the Σ17 (223)[1-10] symmetric tilt grain boundary in diamond-cubic Ge by r2SCAN (remark: a lower structure may exist; may depend on the cell's size) -> shortest Ge-Ge distance 2.37 Å